Calculated properties

CsSnH [No. 40], [010]–[100] shear strain: +0.75% | DFT-LDA | lowest zone-center optical phonon frequency (negative if imaginary) 44.55 cm-1
TiVB4 [No. 71] | PET-OMat-S (machine-learned potential) | lowest zone-center optical phonon frequency (negative if imaginary) 282.4 cm-1
InGa3As4 [Pmm2], -1% biaxial strain in the (010) plane | GFN1-xTB (tight binding) | lowest zone-center optical phonon frequency (negative if imaginary) 34.32 cm-1
D03 Cu3Al, +1.5% strain along the [111] axis, no transverse cell relaxation | EAM (force field) | lowest zone-center optical phonon frequency (negative if imaginary) 190.6 cm-1
ScAl2N3 [I-4m2] | PET-OMat-S (machine-learned potential) | lowest zone-center optical phonon frequency (negative if imaginary) 214.9 cm-1 | lattice thermal conductivity at 300 K, averaged over x, y and z 91.25 W/(m·K) | phonon thermal conductivity perpendicular to the c-axis at 300 K 111.6 W/(m·K) | average κ_L at 300 K (isotopically pure) 91.32 W/(m·K)
Ge3Pb2C3 [No. 42] | DFT-LDA | lowest zone-center optical phonon frequency (negative if imaginary) 88.01 cm-1
Zr2WN3 [No. 164] | GGA-PBEsol | lowest zone-center optical phonon frequency (negative if imaginary) 115.2 cm-1
MnCo3 [No. 221] | r²SCAN | lowest zone-center optical phonon frequency (negative if imaginary) 204.4 cm-1
KN3 [R-3m] | r²SCAN | lowest zone-center optical phonon frequency (negative if imaginary) 124.7 cm-1
ordered Ba0.5Sr0.5SnN2 [No. 82], -0.5% uniaxial strain parallel to [110] | r²SCAN | lowest zone-center optical phonon frequency (negative if imaginary) 105.4 cm-1 | average ε_∞ 6.053 | zero-frequency electronic refractive index (directional average) 2.460
Cs2AlH5 [P4/mmm] | r²SCAN | lowest zone-center optical phonon frequency (negative if imaginary) 53.67 cm-1
MoS2 [No. 136] | DFT-LDA | lowest zone-center optical phonon frequency (negative if imaginary) -68.82 cm-1
YAuNiGe2 [No. 119] | PET-OMat-S (machine-learned potential) | lowest zone-center optical phonon frequency (negative if imaginary) 45.59 cm-1
BaNiF6 [No. 166], -1% uniaxial strain parallel to [1-100] | GGA-PBEsol | lowest zone-center optical phonon frequency (negative if imaginary) -38.01 cm-1 | average ε_∞ 3.195 | zero-frequency electronic refractive index (directional average) 1.787
CrFe4Pd [No. 216] | GGA-PBEsol (remark: doubtful) | lowest zone-center optical phonon frequency (negative if imaginary) 132.8 cm-1
AlVO4 [No. 216], biaxial ε_∥ = +2%, (001) plane | BLYP+U | lowest zone-center optical phonon frequency (negative if imaginary) 58.77 cm-1
CuAu-ordered CuGaS2 [P-4m2] | PET-OMAD-S+D3(BJ) (machine-learned potential) | lowest zone-center optical phonon frequency (negative if imaginary) 79.98 cm-1
Cd3Al3Bi3SeS2 [Cm], on the lattice of Cd3Ga3Bi3SeS2 | r²SCAN | lowest zone-center optical phonon frequency (negative if imaginary) 39.63 cm-1
Ba3HfSnPbO9 [No. 156], in the unit cell of Ba3HfTiSnO9 | GGA-PBEsol | lowest zone-center optical phonon frequency (negative if imaginary) -28.39 cm-1 | average ε_∞ 4.897 | zero-frequency electronic refractive index (directional average) 2.213 | birefringence Δn (n_e − n_o) -0.005
PdAu2Cu9 [No. 164] | GGA-PBEsol | lowest zone-center optical phonon frequency (negative if imaginary) 72.82 cm-1
AgCuZnSiS4 [No. 82] | r²SCAN | lowest zone-center optical phonon frequency (negative if imaginary) 61.61 cm-1
La2Mn2O3Te2 [I4/mmm] | Hartree-Fock | lowest zone-center optical phonon frequency (negative if imaginary) 19.75 cm-1
AlAs [No. 205], in the unit cell of GaAs | r²SCAN | lowest zone-center optical phonon frequency (negative if imaginary) 92.90 cm-1
KHBr2 [No. 166], -3.6% strain along the [1-100] axis, no transverse cell relaxation | PET-OMat-S (machine-learned potential) | lowest zone-center optical phonon frequency (negative if imaginary) 53.73 cm-1